DFT results

Q: What does AMSET in r2SCAN with spin-orbit coupling give for tetragonal AuInSe₂ (I-42m) (temperature: 300, carriers: electrons, doping: 19)?
A: The n-type carrier mobility at 300 K computed with AMSET is 40 cm²/(V s), the n-type Seebeck coefficient S (10¹⁹ cm⁻³, 300 K, AMSET) is -208 μV K⁻¹ and the n-type PF_max at 300 K calculated with AMSET is 5.5 μW/(cm K²).

Task: estimate the AMSET in r2SCAN with spin-orbit coupling result for rhombohedral GaGeSe (R-3m) (temperature: 300, carriers: electrons, doping: 19).
Answer: n-type carrier mobility at 300 K computed with AMSET 1027 cm²/(V s), n-type Seebeck coefficient S (10¹⁹ cm⁻³, 300 K, AMSET) -95 μV K⁻¹ and n-type PF_max at 300 K calculated with AMSET 8.8 μW/(cm K²)